Task: estimate the RPBE//rev-vdW-DF2 result for (CH₃)₃CNH₂* dissociation to CH₃C(CH₂)(CH₃)NH₂* + H* on N(CH₃)₂/Mo(110) with 3.6 N(CH₃)₂ species/nm² (in-plane cell area 1.12 nm²) (remark: the layer rearranges into a higher form than its reference, and a lower one may exist; the reactant is unbound in this method, so this means little).
Answer: activation barrier relative to the adsorbed reactant 1.11 eV

Q: What does r2SCAN+rVV10//rev-vdW-DF2 give for the reaction Rh(EtCp)(cod)* → Rh(EtCp)* + cod* on Rh(211) precovered with 1.1 (EtCp) per nm² (1.78 nm² cell, cod: 1,5-cyclooctadiene) (remark: the same calculation in rev-vdW-DF2 missed its lab check on clean surfaces' barriers; the clean surface was searched harder than the layer; DFT didn't follow the whole path; the slab's lower magnetic state isn't used; the clean surface's value is doubtful)?
A: The TS energy shift, covered minus clean surface, gas-referenced is 0.33 eV.

Task: estimate the r2SCAN molecular dynamics result for the recoil ejection of GeF from the surface of initially bare Ge(100), with buckled dimers (p(2×2)), then modified (added F: 6.3 per nm²) (kick along the outward normal to the group GeF as a whole, which has 3 Ge-Ge bonds to the surface and whose Ge lies 1.64 Å below the highest atom, 1.28 nm² cell at 0 K) (remark: this method missed its lab check on differences between elements' cohesive energies; the threshold for a recoil of one of its atoms alone could be quite different).
Answer: min. recoil energy required for ejection 5.91 eV and ratio of the threshold recoil energy T_th to the fixed-atom removal energy E_rem 1.25

Task: estimate the TASK result for a Se vacancy near the interface of amorphous Al2O3 on monolayer WSe2 (1.6 Å into the monolayer WSe2 from interface 1, at a site bonded to 3 W) (remark: one site in one model; includes a wider rearrangement of the stack; the same calculation in HSE06 missed its lab check).
Answer: Hubbard U of the defect level, U_eff, with q = -1 as the middle charge state 0.65 eV

Q: What does harmonic transition-state theory on RPBE//rev-vdW-DF2 give for CH₃CHCHC* → CH₂CHCHC* + H* on Si-terminated HfSi(210) (b < c < a)?
A: The log10 k_f(200 °C) in s⁻¹ is 1.5, the log10 k_f(300 °C) in s⁻¹ is 3.4, the log10 k_f(400 °C) in s⁻¹ is 4.7 and the log10(k_rev/s⁻¹) at 300 °C, per site at unit coverages is 7.9.

Q: What does HSE06 ΔSCF on r2SCAN+rVV10 geometries give for a surface O atom (bonded to 2 Hf, and to Si of the adsorbate; 2.8 Å below the adsorbate-free surface's top heavy atom) beside intact adsorbed SiF4 on am-HfO₂ with a surface F concentration of 6.7 at./nm² (at a coverage of 0.84/nm²) (remark: its lab check passed, but had no case like this; one small patch, and a learned potential made the glass; the surface is metastable, as it has a lower form; a bond of the surface opens)?
A: The O 1s BE (vs. E_vac of the adsorbate-free surface, one-point calibration to experiment) is 536.60 eV and the O 1s chemical shift referenced to the substrate's own O 1s line is 0.97 eV.

Task: estimate the PBEsol at r2SCAN's lattice result for a copper–sodium defect pair (Cu_Zn–Na_Zn) in wurtzite zinc monoxide (P6₃mc, No. 186) (charge 0, Cs symmetry, atom: the defect's Na, with 4 O as neighbours).
Answer: Einstein wavenumber ν̃_E in the stiffest direction with the remaining atoms held fixed 271 1/cm

Q: What does PBE0-D4//rev-vdW-DF2 give for solid W(C₅H4tBu)2Cl₂ (molecular crystal, space group P21, hypothetical packing copied from the Mo analogue) (remark: the same calculation in rev-vdW-DF2 missed its lab check on differences between like compounds)?
A: The E_sub (no ZPE or thermal corrections) is 131.2 kJ mol⁻¹, the heat of sublimation at 298 K is 126.0 kJ mol⁻¹ and the van der Waals (D4) contribution to the static-lattice sublimation energy is 122.1 kJ mol⁻¹.